Simulation summary

1. tetragonal LaOs4B4 [P42/n], cell and coordinates from the r²SCAN meta-GGA: r²SCAN + SOC + Boltzmann transport with a constant mean free path (remark: the same calculation in r2SCAN missed its lab check) apparent Hall density at T = 295 K based on the magnitude of the average RH 2.73 ×10²² cm⁻³, Hall mobility per nanometre of carrier mean free path (T = 295 K) 0.938 cm²/Vs